Compound; Space group; Functional; Result; experiment
MgHgO2; #166; HSE06; computed E_g (direct) 3.68 eV; -
Ti3SnO8; #65; HSE06; computed E_g (direct) 3.38 eV; -
argyrodite Ag8GeS6; -; HSE06; "computed E_g (direct) 1.53 eV; computed band-gap energy (incl. SOC) 1.52 eV; ρ 6.05 g/cc; energy relative to the most stable decomposition products -17 meV/atom"; band gap = 1.39 eV (single crystal, photocurrent quantum yield spectra), density = 6.1 g/cm³ (argyrodite, specific gravity of mineral)
Ca3AlAs3; #62; HSE06; "computed E_g (direct) 1.32 eV; computed band-gap energy (incl. SOC) 1.23 eV"; -
orthorhombic La2CoO4; Cmce; HSE06; computed E_g (direct) 3.07 eV; -
MgGeTeO6; #163; HSE06; computed E_g (direct) 4.83 eV; -
Pb3TiO5; P21/m; HSE06; "computed E_g (direct) 3.45 eV; computed band-gap energy (incl. SOC) 2.73 eV; ρ 8.15 g/cc; energy relative to the most stable decomposition products 10 meV/atom"; -
ilmenite NaBiO3; R-3; HSE06; computed E_g (direct) 2.76 eV; -
Cu2MgSiTe4; I-42m; HSE06; "computed E_g (direct) 1.62 eV; computed band-gap energy (incl. SOC) 1.34 eV"; -
BaCa(CO3)2; #11; HSE06; "computed E_g (direct) 6.76 eV; computed band-gap energy (incl. SOC) 6.72 eV"; -
InAsTe3; #11; HSE06; "computed E_g (direct) 0.33 eV; computed band-gap energy (incl. SOC) 0.32 eV; ρ 4.98 g/cc; energy relative to the most stable decomposition products 85 meV/atom"; -
AuSeO3; #2; HSE06; "computed E_g (direct) 2.91 eV; computed band-gap energy (incl. SOC) 2.47 eV; ρ 5.59 g/cc; energy relative to the most stable decomposition products 3 meV/atom"; -